Calculated properties

monoclinic hafnium(IV) oxide [P2₁/c], Hg_Hf, charge -3, spin 1/2, about C1 symmetry, nucleus: O with 3 Hf at 2.06 to 2.12 Å, 2.39 Å from the atom with the most spin | hybrid DFT (HSE06) (remark: this charge is never the stable one) | ¹⁷O principal hyperfine coupling constant (smallest in magnitude): -92.2 MHz | ¹⁷O A-tensor eigenvalue of intermediate magnitude: -92.4 MHz | ¹⁷O HFC principal value A_ii (greatest in magnitude): -115 MHz | core-polarization contribution to the ¹⁷O isotropic hyperfine coupling constant: 4.57 MHz
monoclinic zirconium(IV) oxide [P2₁/c], Ga_Zr–F_O center, charge +1, spin 1/2, on the O site with 3 Zr at a mean 2.09 Å, about C1 symmetry, nucleus: O with 1 Ga at 1.90 Å and 2 Zr at 2.10 to 2.15 Å, 2.67 Å from the atom with the most spin | hybrid DFT (HSE06) (remark: a lower, rearranged state exists) | ¹⁷O principal hyperfine coupling constant (smallest in magnitude): 0.58 MHz | ¹⁷O A-tensor eigenvalue of intermediate magnitude: 0.91 MHz | ¹⁷O HFC principal value A_ii (greatest in magnitude): -16.7 MHz | core-polarization contribution to the ¹⁷O isotropic hyperfine coupling constant: 4.52 MHz
β-gallium sesquioxide [C2/m], S_O–Li_Ga center, charge +1, spin 1/2, on the Ga site with 4 O at a mean 1.84 Å and the O site with 3 Ga at a mean 1.91 Å, about C1 symmetry, nucleus: O with 1 Li at 1.79 Å and 2 Ga at 1.79 to 1.84 Å, 2.78 Å from the atom with the most spin | hybrid DFT (HSE06) (remark: this charge is never the stable one) | ¹⁷O principal hyperfine coupling constant (smallest in magnitude): -3.24 MHz | ¹⁷O A-tensor eigenvalue of intermediate magnitude: -3.44 MHz | ¹⁷O HFC principal value A_ii (greatest in magnitude): -19.3 MHz | core-polarization contribution to the ¹⁷O isotropic hyperfine coupling constant: 4.23 MHz
zincite (zinc monoxide), Pd_Zn, charge 0, spin 1, about Cs symmetry, nucleus: O with 4 Zn at 1.97 to 1.99 Å, 5.11 Å from the atom with the most spin, mean of 3 alike | hybrid DFT (HSE06) | ¹⁷O principal hyperfine coupling constant (smallest in magnitude): -0.75 MHz | ¹⁷O A-tensor eigenvalue of intermediate magnitude: -0.76 MHz | ¹⁷O HFC principal value A_ii (greatest in magnitude): -1.82 MHz | core-polarization contribution to the ¹⁷O isotropic hyperfine coupling constant: 0.22 MHz